DFT results

| compound | space group | case | functional | result |
|---|---|---|---|---|
| B₂PAs | I4̄2d, tetragonal | -4.5% [110] uniaxial strain | r²SCAN+D3(BJ) | strain energy E_s 31.64 meV/atom; uniaxial stress (+ tensile, − compressive) -18.73 GPa |
| Mg₂SSe | R3̄m, rhombohedral | ε_biax = +1% in the (0001) plane, all other strains zero | PET-OMAD-S+D3(BJ) (machine-learned potential) | strain energy E_s 2.025 meV/atom; average of the two in-plane principal stresses (tension taken as positive) 1.765 GPa |
| GeBi₂Te₄ | R3̄m, rhombohedral | -1.5% [11̄00] uniaxial strain | r²SCAN+rVV10 | strain energy E_s 1.377 meV/atom; uniaxial stress (+ tensile, − compressive) -0.889 GPa |
| L12 Fe₃Ga | - | (001)-plane biaxial strain: -1% | PET-OMat-S (machine-learned potential) | strain energy E_s 0.762 meV/atom; average of the two in-plane principal stresses (tension taken as positive) -1.149 GPa |
| AlBiO₃ | C2/m, monoclinic | (001)-plane biaxial strain: +2% | SevenNet-0 (machine-learned potential) | strain energy E_s 4.594 meV/atom; average of the two in-plane principal stresses (tension taken as positive) 2.978 GPa |
| CsLiI₂ | P4/nmm, tetragonal | -3% [001] uniaxial strain | DFT-r2SCAN | strain energy E_s 3.176 meV/atom; uniaxial stress (+ tensile, − compressive) -0.839 GPa |
| HfSn₃O₈ | P4̄m2, tetragonal | uniaxially strained by -1.5% along [001], zero transverse strain | SevenNet-l3i5+D3(BJ) (machine-learned potential) | strain energy E_s 1.911 meV/atom; uniaxial stress (+ tensile, − compressive) -2.942 GPa |
| MgZnSe₂ | R3m, rhombohedral | ε_biax = -3.6% in the (0001) plane, all other strains zero | PBEsol+U | strain energy E_s 27.16 meV/atom; average of the two in-plane principal stresses (tension taken as positive) -5.341 GPa |